Q: What does ωB97M-V//r2SCAN+rVV10 give for the reaction O-H* + O-Si(SiCl3)Cl2* → (O)2Si(SiCl3)Cl* + HCl (later ligand exchange; following O-H* + Si2Cl6 → O-Si(SiCl3)Cl2* + HCl; the grafted Si is bonded to one O of the surface; SiCl3 = trichlorosilyl) on amorphous SiO2 surface with an OH density of 4.1 nm⁻² (1.45 nm² cell) (remark: not checked against measurements; one patch of a glass that a learned potential made)?
A: The ΔEr at the best site identified, products at infinite separation is 0.87 eV.

Task: estimate the rev-vdW-DF2 result for breakdown of CHNC already adsorbed on rhodium (111) into CH* and CN* (remark: not checked against measurements).
Answer: reaction energy for separately adsorbed reactants and products -0.68 eV